reaction MoO(PhEt)* → Mo(PhEt)* + O* on Mo(111), PhEt: ethylbenzene; optB88-vdW//rev-vdW-DF2 (remark: this method puts whole depositions too far uphill); ΔE<sub>r</sub> (each adsorbed species calculated separately) -0.10 eV
α-cristobalite SiO2(101) with 4.9 Si-H per nm², reaction Si-H* + MoCl5 → Si-Cl* + MoHCl4, 1.63 nm² cell; HSE06-D3(BJ)//r2SCAN+rVV10 with a ωB97M-V cluster correction (remark: not checked against measurements); energy of the adsorbed products relative to the separated reactants -1.11 eV; overall reaction energy, separated reactants to separated products -0.59 eV; ΔE<sub>des</sub> (gaseous product) 0.51 eV
elementary step CCHCHC(CC)CC* + * → CCHCHCCC* + C2* on Ru(10-11); r2SCAN+rVV10//rev-vdW-DF2 (remark: not checked against measurements); ΔE<sub>r</sub> (each adsorbed species calculated separately) -0.49 eV
reaction Ti(N(CH3)2)CpN* → TiCpN* + N(CH3)2* on N/Ti-terminated TiN(100); r2SCAN+rVV10//rev-vdW-DF2 (remark: this method puts whole depositions too far uphill); ΔE<sub>r</sub> (each adsorbed species calculated separately) 1.29 eV
amorphous Si<sub>36</sub>F<sub>8</sub>O<sub>68</sub> representing fluorosilicate glass (SiOF) with 7 at.% F, reaction Si-O + H2 → Si-H + H-O of one molecule with one Si-O bond, attack at the Si of one SiO4 unit, 1.62 Å bond taken as typical, leaving O shared by 2 Si with a bridging angle of 150°; r2SCAN on r2SCAN+rVV10 geometries (remark: the same calculation in r2SCAN+rVV10 missed its lab check on reaction energies; the glass is a bond-switching model); energy of the product minus that of the free molecule plus the empty glass 1.33 eV
the reaction TiCpCl3* + Si* → TiCpCl2* + SiCl* on Si-terminated C54-TiSi2(111); r2SCAN+rVV10//rev-vdW-DF2 (remark: this method puts whole depositions too far uphill; the surface itself rearranges); ΔE<sub>r</sub> (each adsorbed species calculated separately) -0.26 eV
amorphous Si3N4 with 4.3 NH2 and 4.3 NH per nm², reaction [C2H3O2]* + Hf(MeCp)2Me(OMe) → Me* + [C2H3O2]Hf(MeCp)2(OMe) (Hf(MeCp)2Me(OMe) = methoxo(methyl)bis(methylcyclopentadienyl)hafnium) at a full inhibitor layer of acetic acid (bound by AcOH + NH2* → C2H3O2* + NH3; 4.3 per nm²), 1.16 nm² cell; ωB97M-V//r2SCAN+rVV10 (remark: not checked against measurements; its edge-sharing tetrahedra may be unusually reactive; one patch of a glass that a learned potential made; the separated products may be too high; the slab has a lower form); overall reaction energy, separated reactants to separated products -0.42 eV
amorphous MoO<sub>3</sub>, OH coverage 4.1 nm⁻² (native MoOx model), reaction O-[C3H9Si]* + MoO2Cl2 → O-MoOCl2(O[C3H9Si])* at a full inhibitor layer of (dimethylamino)trimethylsilane (bound by SiMe3(NMe2) + H* → SiC3H9* + C2H7N; 2.7 per nm²), less one molecule per cell,, surface cell area 1.46 nm²; rev-vdW-DF2//r2SCAN+rVV10 (remark: not checked against measurements; one patch of a glass that a learned potential made); energy of the adsorbed products relative to the separated reactants 0.06 eV